First-principles data

## dissociation of adsorbed Al(CH₃)₂Cl into adsorbed Al(CH₃)Cl and CH₃ on Al-terminated θ-CuAl₂(001) with 6.8 preadsorbed CH₃ per nm², slab area 1.46 × 10⁻¹⁴ cm² per cell
optB88-vdW//rev-vdW-DF2 results
remark: the same calculation in rev-vdW-DF2 missed its lab check on clean surfaces' barriers; the surface itself rearranges; the layer rearranges into a higher form than its reference, and a lower one may exist
E_a from the adsorbed reactant: 1.43 eV
E_TS − E(gas-phase reactant): 0.74 eV

## wet-etch step in which H₃PO₄ in water breaks the Ga-Sb bond of the GaSb cluster model Ga(OH)₂(H₂O)-SbH₂, 1 M etchant, 3 more waters treated explicitly, bond from the metal to the incoming group forms first
ωB97M-V/C-PCM//B3LYP-D4 results
remark: this method missed its lab check; includes the metal's uptake of water; the metal may hold too few waters
ΔG of the product complex vs. separated reactants (25 °C): -13.5 kJ mol⁻¹

## OH-terminated amorphous HfO₂ (6.7 OH/nm²), reaction O-H* + Hf(NMe2)4 → O-Hf(NMe2)3* + HNMe2 (first ligand exchange), slab model with a 1.19 nm² lateral cell
r2SCAN+rVV10 results
remark: one patch of a glass that a learned potential made
ΔZPE‡ (transition state minus adsorbed state): -0.09 eV
change in the transition-state energy on including ZPE, versus separated reactants: -0.06 eV
zero-point energy correction to the adsorption energy before reaction: 0.03 eV
zero-point correction to ΔE_rxn, from the separated reactants to the separated products: 0.03 eV

## Ge, substitutional Y, defect charge +1, Y in a relaxed off-site position, scattering by free carriers excluded, 1e20 defects per cm³
HSE06 (partly with r2SCAN force constants) + T-matrix and Boltzmann transport results
remark: the same calculation in r2SCAN missed its lab check on dopants that give free carriers; from a small supercell, whose images affect the defect strongly; rough, as an atom is too loosely held to be harmonic
lattice contribution to the thermal conductivity at 200 K: 30.3 W/(m K)
lattice contribution to the thermal conductivity at 400 K: 19.5 W/(m K)
lattice contribution to the thermal conductivity at 600 K: 14.9 W/(m K)

## InGaZnO₄ [P2/m], N–N complex (N_{O}–N_{O}), Ga and Zn ordered in rows, charge +3, spin 1/2, on the O site with 2 Ga and 2 Zn at a mean 1.99 Å and the O site with 1 Ga and 3 In at a mean 2.15 Å, about Cs symmetry, nucleus: In with 5 O at 2.09 to 2.19 Å, 2.96 Å from the atom with the most spin, mean of 2 alike
DD-PBE0 on HSE06 geometries results
e²Qq/h of ¹¹⁵In: 255 MHz
Voronoi atomic spin population ρ: 0.005 electrons

## perfect crystal of fcc Cu, uniaxial extension normal to (111), 0 K, transverse dimensions held constant, no shearing, minimal periodic cell forbids slip, + = tension
r2SCAN results
normal stress σ_n (ε = 18%): 24.2 GPa
normal stress σ_n (ε = 21%): 24.8 GPa
normal stress σ_n (ε = 21.75%): 24.8 GPa
normal stress σ_n (ε = 22.5%): 24.8 GPa
normal stress σ_n (ε = 24%): 24.6 GPa
normal stress σ_n (ε = 27%): 23.8 GPa

## single Ru atom adsorbed on Rh(111) at a biaxial strain of −3%
PBEsol results
remark: the same calculation in r2SCAN+rVV10 missed its lab check on metal adatoms
E_ads (vs. isolated atom, negative = bound): -5.170 eV

## SiI₂OC(CH₃)(CHC(CH₃)(O))* → SiIOC(CH₃)(CHC(CH₃)(O))* + I* on the Si-terminated PtSi(011) surface (b < a < c)
rev-vdW-DF2 results
d_TS(Si-I), breaking bond: 3.01 Å
modulus of the imaginary harmonic frequency of the transition structure on a rigid slab: 41 1/cm
net Bader charge on the adsorbate in the activated complex: -1.23 e
ΔZPE‡ (forward): -0.02 eV

## interstitial hydrogen near the interface between amorphous SiO₂ and the underlying amorphous InGaZnO₄, depth of 1.9 Å in amorphous InGaZnO₄ from interface 2, 1 O neighbor(s) in charge state +1, 1 Zn neighbor(s) in charge state -1
HISS results
remark: one site in one model; shallow levels aren't counted
stable charge state across the a-InGaZnO₄ band gap: 1 e

## a-InGaZnO (In:Ga:Zn = 5:1:3), In atom (bonded to 5 O; 3.37 Å from the defect) at interstitial H (charge +1; as a hydroxyl; nearest metals Zn at 2.4 Å, In at 2.5 Å, In at 2.8 Å, In at 3.0 Å and In at 3.1 Å)
LAK on r2SCAN geometries results
remark: such values missed their lab check, which had only other elements; a learned potential made the glass
indium-115 quadrupolar coupling C_Q: 389 MHz

## NbAs [I4₁md], freestanding 0.52-nm-thick (100)-oriented thin film, 3 monolayers
PBEsol on rescaled r2SCAN geometries results
largest local magnetic moment on any atom: 0.36 μ_B
lowest signed atom-resolved magnetic moment (positive along the largest moment): -0.01 μ_B
summed site magnetic moments Σm_i per 12-atom cell: 0.79 μ_B

## Ru(CH2CCH2) adsorbed on Ru(0001)
r2SCAN+rVV10//rev-vdW-DF2 results
remark: the same calculation in rev-vdW-DF2 missed its lab check
reaction energy of formation from solid ruthenium, gaseous CH₄ and gaseous H₂: 3.72 eV